DFT results

[PET-MAD-S 1.6 (machine-learned potential)] ordered Sc₂Al₀.₅In₀.₅Si₂ (P4/m, tetragonal): atomic volume = 18.1 Å³ per atom
[r2SCAN] RuRhNi₂Cu₈ (I4/mmm, tetragonal): compression modulus = 185 GPa
[PET-OMAD-S (machine-learned potential)] BaZn₂Bi₂ (P3̄m1, trigonal): lowest ω_opt(Γ) (< 0 if imaginary) = 26.45 cm-1
[PBEsol] ordered Cd₀.₅Zn₀.₅S (P4̄m2, tetragonal), (110) in-plane biaxial strain of -0.8%: static dielectric constant ε0 = 9.5
[r2SCAN] Ir₈Ni (I4/mmm, tetragonal): atomic volume = 14.0 Å³ per atom
[HSE06+D3(BJ)] C₄N₅S₃ (P1̄, triclinic), under 4 GPa pressure: mean density of states in a window of roughly ±0.4 eV centred on EF = 0.116 states/eV per atom
[rVV10] TaNbSe (Imma): formation energy from the elements = -0.44 eV atom⁻¹
[r2SCAN] Sr₃Mg₂Ag₂Bi₄ (P3̄m1, trigonal), (0001)-plane biaxial strain: +2.4%, cell clamped out of plane: strain energy Es = 12.23 meV atom⁻¹, average of the two in-plane principal stresses (tension taken as positive) = 2.519 GPa
[LDA] VSn₃Se₈ (P3̄m1, trigonal): net magnetic moment μ = 0.10 μB/atom
[r²SCAN+D3(BJ)] BaPbCl (R3̄m, rhombohedral): polycrystalline shear modulus in the Voigt-Reuss-Hill approximation = 15.54 GPa, polycrystalline Young's modulus (Hill) = 40.41 GPa, elastic tensor component C11 = 55.41 GPa, elastic tensor component C12 = 29.54 GPa, elastic tensor component C13 = 22.42 GPa, elastic tensor component C33 = 46.97 GPa
[HSE06] Ta₅W₄Al (P4/mmm, tetragonal): lowest ω_opt(Γ) (< 0 if imaginary) = 44.85 cm-1
[AM05] Sc5OsPd4 (P4/mmm): mean density of states in a window of roughly ±0.2 eV centred on EF = 0.525 states/eV per atom
[vdW-DF3-opt2] Cd2Hg2SeTe3 (P3m1): atomic volume = 34.1 Å³ per atom
[MS1] AgCuAl₂S₄ (I4̄2m, tetragonal), (001)-plane biaxial strain: +1.5%, cell clamped out of plane: me* = 0.25 m_e
[LDA] BiSbTe₃ (C2/m, monoclinic): mean density of states in a window of roughly ±0.2 eV centred on EF = 0.125 states/eV per atom
[LDA] Sc₃Sn (Pm3̄m, cubic): mean density of states in a window of roughly ±0.2 eV centred on EF = 1.865 states/eV per atom, mean Fermi velocity ⟨vF⟩ = 1.804 10⁵ m/s, polycrystalline shear modulus in the Voigt-Reuss-Hill approximation = 36.37 GPa, polycrystalline Young's modulus (Hill) = 94.10 GPa, elastic tensor component C11 = 109.2 GPa, elastic tensor component C12 = 59.49 GPa